{"compound": "model native oxide of Mo: a-MoO₃, 4.1 OH nm⁻²", "system": "reaction MoCl5 → MoCl4* + Cl* at a full inhibitor layer of 3-hexyne (bound by hexyne + H* → C6H11*; 2.7 per nm²), 1.46 nm² slab cell, gas phase at 10 Pa", "method": "transition-state theory on HSE06-D3(BJ)//r2SCAN+rVV10", "remark": "not checked against measurements; an unconfirmed saddle; its electronic state is in doubt; may be too low, as electrons probably enter the slab's coarsely sampled conduction band; one patch of a glass that a learned potential made; with estimated vibrations", "log10(r_fwd / s⁻¹) per site at 400 °C, reverse reaction neglected": 4.0}